First-principles data

Q: What does DFT-HSE06 give for an N atom (bonded to 4 Si at 1.84 to 1.88 Å; 1.8 Å from the defect's centre; 2.9 Å into the amorphous Si2N2O from the interface) at a Si dangling bond (backed by two N and one O) (charge +1; 3.6 Å into the amorphous Si2N2O from the interface) in a stack of Si₂N₂O/Si(001) (remark: one small model of the interface)?
A: The N IAO charge (ground state) is -1.07 e.

Q: What does DFT-HSE06 give for an added N atom (bonded to 1 N at 1.56 Å, 1 Al at 1.84 Å and 1 In at 2.09 Å; 0.2 Å into the amorphous Al2O3 from the interface) at an O vacancy with 2 N in place of 2 O beside it (charge +2; 0.6 Å into the amorphous Al2O3 from the interface) in a stack of amorphous Al2O3 on amorphous InGaZnO4 (remark: one small model of the interface; includes a wider rearrangement of the stack; an unsure alignment; atoms move off their sites)?
A: The N IAO charge (ground state) is -0.73 e.

Task: estimate the DFT-HSE06 result for an N atom (bonded to 3 Si at 1.69 to 1.83 Å; 1.4 Å from the defect's centre; 3.6 Å into the amorphous Si3N4 from the interface at the N face (000-1) of Al0.25Ga0.75N) at an N vacancy (charge +3; 2.3 Å into the amorphous Si3N4 from the interface at the N face (000-1) of Al0.25Ga0.75N) in a stack of Si₃N₄ on polar-face Al₀.₂₅Ga₀.₇₅N (remark: one small model of the interface; includes a wider rearrangement of the stack; atoms move off their sites; the defect has rebonded away from its first site; a lower structure may be missing).
Answer: N IAO charge (ground state) -1.07 e

Q: What does DFT-HSE06 give for an N atom (bonded to 4 Ga at 1.91 to 1.96 Å; 3.2 Å from the defect's centre; 1.6 Å into the GaN from the interface at the Ga face (0001) of GaN) at an N vacancy with added O (charge +1; 1.6 Å into the GaN from the interface at the Ga face (0001) of GaN) in a stack of coherent epitaxial film of Al₀.₂₅Ga₀.₇₅N on the (0001) surface of GaN (remark: one small model of the interface; the alloy is an ordered stand-in)?
A: The N IAO charge (ground state) is -0.85 e.